Computed values

1. BaPb$_{2}$Zr$_{3}$O$_{9}$ (C2): DFT (r2SCAN) volume 14.8 Å³/atom
2. As3Se2SCl3 (R3): r²SCAN+D3(BJ) hole mass (harmonic mean over directions) 0.889 m_e, highest zone-centre vibration of the computed cell 314.7 cm⁻¹, energy of mixing from AsSeCl and AsSCl in the P3m1 structure 0.381 meV/atom
3. NpTe (Fm-3m), (110) surface, 8.6 Å film: DFT-PBEsol (remark: doubtful) net magnetic moment 2.32 μB/atom
4. FrCs$_{3}$CuBr$_{3}$ (Amm2): DFT-PBEsol volume 47.2 Å³/atom
5. VCu2 (P6/mmm), (10-11) surface, 10.0 Å film: hybrid DFT (HSE06) (remark: doubtful: it includes the strain energy of another functional's geometry) surface energy 1.78 J/m2
6. 6R-TaSe$_{2}$, substitutional gold on the tantalum site (site 1 of 2), sublattice concentration 1/8: optB88-vdW (remark: doubtful: it includes the strain energy of another functional's geometry) substitution energy 3.18 eV
7. purple plague (AuAl$_{2}$) (Fm$\bar{3}$m), substitutional lead on the gold site, sublattice concentration 1/16: rev-vdW-DF2 (remark: doubtful) density of states within about 0.4 eV of the Fermi level 0.290 states/eV per atom
8. Mo$_{4}$InGeC$_{2}$ (P$\bar{6}$m2), (11$\bar{2}$0) face, slab thickness = 4.7 Å: PET-OMat-S (machine-learned potential) surface energy 2.02 J/m2
9. NiAu5 (C2/m), (100) surface, 13.1 Å film: DFT-PBEsol surface energy 1.17 J/m2
10. PdPtGe (P6$_{3}$mc), substitutional aluminum on the germanium site, sublattice concentration 1/12: r²SCAN+D3(BJ) (remark: doubtful: it includes the strain energy of another functional's geometry) substitution energy -0.99 eV
11. Cs$_{5}$AuP$_{2}$ (R$\bar{3}$m): DFT-PBEsol elastic constant C33 45.14 GPa, elastic constant C44 4.32 GPa, highest zone-centre vibration of the computed cell 296.0 cm⁻¹, Poisson's ratio (Hill average) 0.329, longitudinal speed of sound in a polycrystal 2.325 km/s, transverse speed of sound in a polycrystal 1.174 km/s
12. Sc$_{6}$Cu$_{5}$Zn (Cmmm), (010) face, slab thickness = 13.7 Å: DFT-PBEsol density of states within about 0.2 eV of the Fermi level 0.828 states/eV per atom